Crystal & Space group & Functional & Result \\
\hline
NiWO(PO$_4$)$_2$ & Pnma, orthorhombic & r2SCAN+U & average QTAIM charge of Ni 1.44 e; average QTAIM charge of W 3.25 e; average QTAIM charge of P 3.88 e; average QTAIM charge of O -1.38 e \\
Ca2Cu4SnGe3 & P-4m2 & DFT-r2SCAN & average QTAIM charge of Ca 1.41 e; average QTAIM charge of Cu -0.30 e; average QTAIM charge of Sn 0.01 e; average QTAIM charge of Ge -0.54 e \\
Nd2RhSi3 & P6/mmm & DFT-r2SCAN & average QTAIM charge of Nd 1.57 e; average QTAIM charge of Rh -1.37 e; average QTAIM charge of Si -0.59 e \\
Sc$_2$MgInN & P4/mmm, tetragonal & DFT-r2SCAN & average QTAIM charge of Sc 1.54 e; average QTAIM charge of Mg 1.61 e; average QTAIM charge of In -2.51 e; average QTAIM charge of N -2.19 e \\
FrCmS2 & R-3m & r2SCAN+rVV10 & average QTAIM charge of Fr 0.79 e; ⟨q$_{Bader}$⟩(Cm) 1.87 e; average QTAIM charge of S -1.33 e \\
TaNb$_{14}$Ge & P4/mmm, tetragonal & DFT-r2SCAN & average QTAIM charge of Ta -0.10 e; average QTAIM charge of Nb 0.09 e; average QTAIM charge of Ge -1.17 e \\
C$_{14}$H$_{14}$CdCl$_2$N$_2$O$_4$ & P-1, triclinic & r2SCAN+rVV10 & average QTAIM charge of N -1.20 e; average QTAIM charge of H 0.27 e; average QTAIM charge of Cd 1.22 e; average QTAIM charge of C 0.27 e; average QTAIM charge of O -1.24 e; average QTAIM charge of Cl -0.69 e \\
V$_2$WMoC$_3$ & Cm, monoclinic & DFT-r2SCAN & average QTAIM charge of V 1.44 e; average QTAIM charge of W 1.07 e; average QTAIM charge of Mo 0.97 e; average QTAIM charge of C -1.64 e \\
Na3La2PaSe6 & C2/m & r2SCAN+rVV10 & average QTAIM charge of Na 0.86 e; average QTAIM charge of La 1.77 e; average QTAIM charge of Pa 2.00 e; average QTAIM charge of Se -1.35 e \\
Ca$_2$IrGa$_2$ & C2/m, monoclinic & DFT-r2SCAN & average QTAIM charge of Ca 1.35 e; average QTAIM charge of Ir -1.65 e; average QTAIM charge of Ga -0.53 e \\
VSn$_4$ & Im-3m, cubic & DFT-r2SCAN & average QTAIM charge of V 0.80 e; average QTAIM charge of Sn -0.20 e \\
Sc$_5$Ir$_6$Ga & Immm, orthorhombic & DFT-r2SCAN & average QTAIM charge of Sc 1.63 e; average QTAIM charge of Ir -1.46 e; average QTAIM charge of Ga 0.62 e \\
Ca$_2$C$_2$H & C2/c, monoclinic & DFT-r2SCAN & average QTAIM charge of Ca 1.45 e; average QTAIM charge of C -1.00 e; average QTAIM charge of H -0.88 e \\
CsRb$_2$PuI$_8$ & P2/m, monoclinic & r2SCAN+U & average QTAIM charge of Cs 0.87 e; average QTAIM charge of Rb 0.84 e; average QTAIM charge of Pu 1.86 e; average QTAIM charge of I -0.55 e \\
NbZn15 & P-6m2 & DFT-r2SCAN & average QTAIM charge of Nb 0.70 e; average QTAIM charge of Zn -0.05 e \\
Ca$_2$CrTaO$_6$ & P2$_1$/m, monoclinic & r2SCAN+U & average QTAIM charge of Ca 1.60 e; average QTAIM charge of Cr 1.89 e; average QTAIM charge of Ta 2.97 e; average QTAIM charge of O -1.34 e \\
In$_3$Se & Cmmm, orthorhombic & r2SCAN+rVV10 & average QTAIM charge of In 0.31 e; average QTAIM charge of Se -0.94 e \\
monoclinic C4H3AgN2O & #14 & r2SCAN+rVV10 & average QTAIM charge of Ag 0.61 e; average QTAIM charge of C 0.73 e; average QTAIM charge of O -1.26 e; average QTAIM charge of N -1.31 e; average QTAIM charge of H 0.11 e \\
Sc$_2$ZrPt$_9$ & P4/mmm, tetragonal & DFT-r2SCAN & average QTAIM charge of Sc 1.72 e; average QTAIM charge of Zr 1.95 e; average QTAIM charge of Pt -0.60 e \\
MgV$_8$O$_{20}$ & Pm, monoclinic & r2SCAN+U+rVV10 & average QTAIM charge of Mg 1.78 e; average QTAIM charge of V 2.28 e; average QTAIM charge of O -1.00 e \\
BaGaF5 & P212121 & DFT-r2SCAN & average QTAIM charge of Ba 1.77 e; average QTAIM charge of Ga 2.19 e; average QTAIM charge of F -0.79 e \\
CaY2Rh2 & P4/mbm & DFT-r2SCAN & average QTAIM charge of Ca 1.14 e; average QTAIM charge of Y 1.52 e; average QTAIM charge of Rh -2.09 e \\
HfCoRhSn & F-43m, cubic & DFT-r2SCAN & average QTAIM charge of Hf 1.59 e; average QTAIM charge of Co -0.34 e; average QTAIM charge of Rh -1.33 e; average QTAIM charge of Sn 0.08 e \\
Pd$_2$Cu$_5$Al & Pbam, orthorhombic & DFT-r2SCAN & average QTAIM charge of Pd -0.88 e; average QTAIM charge of Cu -0.01 e; average QTAIM charge of Al 1.82 e \\
NaCuNpSe$_3$ & Cmcm, orthorhombic & DFT-r2SCAN & average QTAIM charge of Na 0.88 e; average QTAIM charge of Cu 0.32 e; average QTAIM charge of Np 1.87 e; average QTAIM charge of Se -1.02 e \\
Fe$_5$Sb(PO$_4$)$_6$ & P1, triclinic & r2SCAN+U & average QTAIM charge of Fe 1.88 e; average QTAIM charge of Sb 3.25 e; average QTAIM charge of P 3.90 e; average QTAIM charge of O -1.50 e \\
Na2ThNpN4 & P2/m & DFT-r2SCAN & average QTAIM charge of Na 0.84 e; average QTAIM charge of Th 2.36 e; average QTAIM charge of Np 2.29 e; average QTAIM charge of N -1.58 e \\
ErScO2Se & P21/m & DFT-r2SCAN & average QTAIM charge of Er 2.10 e; average QTAIM charge of Sc 2.03 e; average QTAIM charge of O -1.38 e; average QTAIM charge of Se -1.38 e \\
Zn$_5$Ga$_{12}$Al$_2$ & C2/m, monoclinic & DFT-r2SCAN & average QTAIM charge of Zn -0.10 e; average QTAIM charge of Ga -0.12 e; average QTAIM charge of Al 0.96 e \\
TiRuPt & Amm2, orthorhombic & DFT-r2SCAN & average QTAIM charge of Ti 1.53 e; average QTAIM charge of Ru -0.46 e; average QTAIM charge of Pt -1.07 e \\
C$_5$H$_6$ClNO$_4$S$_2$ & P2$_1$/c, monoclinic & r2SCAN+rVV10 & average QTAIM charge of C 1.04 e; average QTAIM charge of H 0.13 e; average QTAIM charge of O -1.19 e; average QTAIM charge of N -1.33 e; average QTAIM charge of S 0.17 e; average QTAIM charge of Cl -0.19 e \\
La$_6$BiTe$_5$ & C2/m, monoclinic & r2SCAN+rVV10 & average QTAIM charge of La 1.51 e; average QTAIM charge of Bi -1.66 e; average QTAIM charge of Te -1.48 e \\